r²SCAN ΔSCF on r²SCAN+rVV10 geometries predicts that a C atom (bonded to 3 H and Al; one of 5 alike) of intact adsorbed Al2Me6 on (101)-oriented α-cristobalite SiO2 with a single-silanol surface concentration of 4.9 × 10¹⁴ cm⁻² (adsorbed at an areal density of 0.61/nm²) (remark: not checked against measurements; partly dissociated, with a bond stretched by over 18%) has a core-level C 1s binding-energy shift (relative to C bonded to 3 H and Al in gaseous Al2Me6) of -0.53 eV, an initial-state part of the C 1s shift (relative to C bonded to 3 H and Al in gaseous Al2Me6) of 0.17 eV and a final-state (screening) part of the C 1s shift (relative to C bonded to 3 H and Al in gaseous Al2Me6) of -0.70 eV.
HSE06 ΔSCF on r²SCAN+rVV10 geometries predicts that a C atom (bonded to 3 H and Ga, and to Al of the surface) of intact adsorbed GaMe3 on amorphous Al2O3 with a surface fluorine density of 7.2 nm⁻² (adsorbed at an areal density of 0.90/nm²) (remark: not checked against measurements; one small patch, and a learned potential made the glass; the surface is metastable, as it has a lower form; at best metastable, as a reacted form is lower; a bond of the surface opens) has a core-level C 1s binding-energy shift (relative to C bonded to 3 H and Ga in gaseous GaMe3) of 1.17 eV.